{"formula": "ordered PbSbO2I0.5Cl0.5", "sg": "Amm2, orthorhombic", "xc": "HSE", "mean distance from Cl to its 20 nearest neighbours [Å]": 3.790}